Crystal, Symmetry, Functional, Remark, Result
KGeH₂F₈, P1̄, r²SCAN shifted to the HSE06 gap, -, absorption threshold for vertical transitions at α = 1 μm⁻¹ 2.76 eV; calculated absorption onset relative to the band gap 0.01 eV; absorption threshold for vertical transitions at α = 10 μm⁻¹ 3.04 eV; direct optical absorption coefficient α at λ = 589 nm 0.00 per μm; ideal PCE at 0.5 μm absorber thickness (direct transitions only) 6.8 %
BaLaMnN₄, P2₁/m, r²SCAN, -, principal EFG component Vzz at the Ba site 6.37 ×10²¹ V/m²; asymmetry parameter η of the Ba EFG tensor 0.36; Ba quadrupolar coupling constant CQ (absolute value) 36.3 MHz; highest Ba NQR frequency 18.6 MHz; principal EFG component Vzz at the La site 10.6 ×10²¹ V/m²; asymmetry parameter η of the La EFG tensor 0.86
Ba₃In₂Sb₄, C2/c, r²SCAN+rVV10, -, me*[010] 0.24 m0; electron effective mass along a direction 19° from [100] 0.54 m0; electron effective mass at 19° from the normal to the ab plane 0.80 m0
Mg₂VN₃, Cmc2₁, r²SCAN, -, bulk modulus K 136 GPa
BaRuGaP, P4/nmm, r²SCAN, -, "bare Drude plasma energy 4.68 eV; minimum principal-axis bare plasma energy ħω_p,min 1.01 eV; lowest volume plasmon energy Ep 10.50 eV; localised surface plasmon Q factor (−ε1/ε2) for 633 nm light 0.47; solar absorptance αs (opaque) 43 %; visible light transmittance of a 10 nm film 43 %"
In₂Se₂S, C2/m, r²SCAN+rVV10, -, ⟨V_Bader⟩(In) 18.7 Å3; ⟨V_Bader⟩(Se) 33.6 Å3; ⟨V_Bader⟩(S) 30.9 Å3
ScNi₂Ir, P4/mmm, r²SCAN, -, dNN(Ni–Ni) 2.66 angstrom; distance between the nearest scandium and iridium atoms 2.66 angstrom
CaMg₂BiP, P3m1, r²SCAN+rVV10, -, shear modulus 33.2 GPa; Young's modulus 81.4 GPa; Poisson's ratio ν 0.22; D_calc 4.30 g/cm³; bulk modulus 49.1 GPa; universal anisotropy index A^U 0.09
TlU₂Se₆, Immm, r²SCAN+rVV10, -, dNN(Se–Se) 2.71 angstrom; distance between the nearest uranium and selenium atoms 2.88 angstrom; distance between the nearest thallium and selenium atoms 3.35 angstrom
Zr₆Ni₁₆Si₇, Fm3̄m, r²SCAN, -, Zr 4d electron count per atom (filled states) 3.1; EF-referenced center of mass of the occupied Zr 4d partial DOS -2.58 eV; Ni 3d electron count per atom (filled states) 8.9; EF-referenced center of mass of the occupied Ni 3d partial DOS -2.32 eV; Si 3p electron count per atom (filled states) 3.2; EF-referenced center of mass of the occupied Si 3p partial DOS -4.30 eV
Zr₃Cu, Imm2, r²SCAN, -, principal EFG component Vzz at the Cu site 1.78 ×10²¹ V/m²; asymmetry parameter η of the Cu EFG tensor 0.62; Cu quadrupolar coupling constant CQ (absolute value) 9.45 MHz; highest Cu NQR frequency 5.02 MHz
GdNiZn, P-62m, r²SCAN, -, elastic stiffness constant C11 127 GPa; elastic stiffness constant C12 65.1 GPa; elastic stiffness constant C13 76.5 GPa; elastic stiffness constant C33 128 GPa; elastic stiffness constant C44 41.7 GPa
Sc(SeO₃)Br, Pnma, HSE, -, calculated lowest direct bandgap 4.84 eV; calculated electronic band gap Eg with SOC included 4.77 eV
AgIn₂Ga₂, Ibam, r²SCAN, -, E_form 0.05 eV/atom
Pd4SnTe, Cmcm, HSE, -, calculated electronic band gap Eg with SOC included 0.00 eV
La₂ScIn, P4/mmm, r²SCAN, -, In 5s electron count per atom (filled states) 1.2; EF-referenced center of mass of the occupied In 5s partial DOS -5.31 eV; In 5p electron count per atom (filled states) 2.4; EF-referenced center of mass of the occupied In 5p partial DOS -1.36 eV
iron(III) tantalate, C2/m, r²SCAN+U shifted to the HSE06 gap, -, absorption threshold for vertical transitions at α = 1 μm⁻¹ 3.96 eV; calculated absorption onset relative to the band gap 0.13 eV; absorption threshold for vertical transitions at α = 10 μm⁻¹ 4.17 eV; direct optical absorption coefficient α at λ = 589 nm 0.00 per μm; ideal PCE at 0.5 μm absorber thickness (direct transitions only) 0.0 %
La₂MgCu, P4/mmm, r²SCAN, -, plasma frequency ωp 3.93 eV; rms electron group velocity at EF 3.75 ×10⁵ m/s; figure of merit ρ0λ 13.6 ×10⁻¹⁶ Ω m²; minimum plasma frequency 3.83 eV; highest plasma frequency ωp in any direction 3.98 eV; figure of merit ρλ along the optimal transport axis 12.6 ×10⁻¹⁶ Ω m²
Sc₂Mg₂PdPt₂Zn, P4̄m2, r²SCAN, -, DOS at EF with SOC 0.49 per eV per atom
Y6SbO12, R-3, r²SCAN, -, yttrium 4d density of states at the Fermi energy per eV per yttrium atom 0.042; antimony 5s density of states at the Fermi energy per eV per antimony atom 0.001; antimony 5p density of states at the Fermi energy per eV per antimony atom 0.004; oxygen 2p density of states at the Fermi energy per eV per oxygen atom 0.65
Ba₂CaF₆, Immm, r²SCAN, -, elastic stiffness constant C11 98.0 GPa; elastic stiffness constant C12 49.2 GPa; elastic stiffness constant C13 46.7 GPa; elastic stiffness constant C22 117 GPa; elastic stiffness constant C23 48.8 GPa; elastic stiffness constant C33 107 GPa
YMgInGe₂, P3m1, r²SCAN, -, "abs. cross section per particle volume (small sphere in water, 400–700 nm) 9.6 μm²/μm³; abs. cross section per particle volume (small sphere in water, 700–1350 nm) 2.8 μm²/μm³"
CaTaAs₂, R3̄m, r²SCAN, -, calculated energy gap 0.00 eV
Zr3MoMn8, P1, r²SCAN, "metallic, and in good metals electrons carry most of the heat", B/G 1.16; speed of longitudinal sound waves 5.20 km s⁻¹; shear wave velocity 3.29 km s⁻¹; mean acoustic wave velocity 3.62 km s⁻¹; Debye temperature 428 K; κ_min 1.0 W/(m K)
SrPdPtSn₂, P4/nmm, r²SCAN, -, E_form -0.78 eV/atom
Mg₂Ga₂Se₂S₃, P3̄m1, r²SCAN+rVV10, -, shear modulus 24.7 GPa; Young's modulus 62.2 GPa; Poisson's ratio ν 0.26; D_calc 3.83 g/cm³; bulk modulus 39.5 GPa; universal anisotropy index A^U 1.4
SrLaPd₂As₂, P3̄m1, r²SCAN, -, "colour parameter L* 68; CIELAB red-green coordinate a* -3; CIELAB b* (+ yellow, − blue) 5; CIELAB chroma C* 6"
LaMg₁₁Zn, C2/m, r²SCAN, -, La 5d electron count per atom (filled states) 3.2; EF-referenced center of mass of the occupied La 5d partial DOS -1.26 eV; La 4f electron count per atom (filled states) 0.1; EF-referenced center of mass of the occupied La 4f partial DOS -0.91 eV; Zn 3d electron count per atom (filled states) 10; EF-referenced center of mass of the occupied Zn 3d partial DOS -7.42 eV
BaSc₂Pd₉, R3̄m, r²SCAN, -, plasma frequency ωp 2.88 eV; rms electron group velocity at EF 2.83 ×10⁵ m/s; figure of merit ρ0λ 18.9 ×10⁻¹⁶ Ω m²; minimum plasma frequency 2.07 eV; highest plasma frequency ωp in any direction 3.21 eV; figure of merit ρλ along the optimal transport axis 15.9 ×10⁻¹⁶ Ω m²
Sr₅Sb₂OS, P4/mmm, r²SCAN with spin–orbit coupling, -, hole-band spin splitting 0.00 meV; coefficient α of the SOC-induced valence-band spin splitting 0.00 eV Å; spin-orbit-induced spin splitting in the conduction band 0.00 meV; k-linear conduction-band spin-splitting coefficient 0.00 eV Å
TiVRh, Cmmm, r²SCAN, -, elastic stiffness constant C11 292 GPa; elastic stiffness constant C12 128 GPa; elastic stiffness constant C13 143 GPa; elastic stiffness constant C22 278 GPa; elastic stiffness constant C23 106 GPa; elastic stiffness constant C33 231 GPa
Sc₃TiRu₄, P4/mmm, r²SCAN, "metallic, and in good metals electrons carry most of the heat", B/G 2.35; speed of longitudinal sound waves 5.84 km s⁻¹; shear wave velocity 3.04 km s⁻¹; mean acoustic wave velocity 3.40 km s⁻¹; Debye temperature 404 K; κ_min 1.1 W/(m K)